Within r²SCAN, double half-Heusler Ti2Ni2InSb is found to have a volume of 17.1 Å³ per atom. Nb8V in C2/m, No. 12 was studied in r²SCAN, where its lattice constant a equals 10.30 Å, its lattice constant b equals 9.824 Å, its lattice constant c equals 3.265 Å, its density equals 8.378 g/cm³, its mean distance to the nearest neighbour equals 2.782 Å and its mean distance from V to its 8 nearest neighbours equals 2.778 Å. A (100) slab of CePd2Si2 in I4/mmm, No. 139 (t_film = 4.1 Å) was studied in GGA-PBEsol, where its magnetic moment equals 0.15 μB per atom. Within HSE06, a (11-20) slab of Ru4Rh3Ni in P-6m2, No. 187 (t_film = 4.0 Å) is found to have a calculated band gap of 0.00 eV. Within r²SCAN, a (101) slab of Nb4VGa3 in I4/mcm, No. 140 (t_film = 4.4 Å) is found to have a density of states within about 0.2 eV of the Fermi level of 0.716 states/eV per atom. Within r²SCAN, a neutral vacancy on the oxygen sublattice in KCrO2 (potassium chromite) in P63/mmc, No. 194 (32-atom simulation cell) (remark: not the ground state) is found to have a net spin moment of the cell of 24 μB and a largest spin moment on one atom of 2.631 μB. Within HSE06, Ni2AgIn3 in Cmmm is found to have a density of states within about 0.4 eV of the Fermi level of 0.329 states/eV per atom. A (110) slab of Sc2RuNi in Fm-3m, No. 225 (t_film = 8.9 Å) was studied in rev-vdW-DF2 (remark: doubtful: it includes the strain energy of another functional's geometry), where its surface energy equals 1.91 J/m². A thin (111)-oriented layer of MoO2 (molybdenum(IV) oxide) (ca. 8 Å thick) was studied in HSE06, where its electron affinity equals 3.59 eV. A neutral vacancy on the palladium sublattice in Pd2NiTe6 in P-31m, No. 162 (27-atom simulation cell) was studied in GGA-PBEsol, where its density of states within about 0.4 eV of the Fermi level equals 0.524 states/eV per atom. Within rev-vdW-DF2, a (110) slab of MnCoPtGa in F-43m, No. 216 (t_film = 8.4 Å) is found to have a magnetic moment of 1.19 μB per atom. Within r²SCAN, Sn6Se3S2 in C2/m is found to have a mean distance from S to its 6 nearest neighbours of 2.950 Å and a mean distance from Se to its 6 nearest neighbours of 2.995 Å.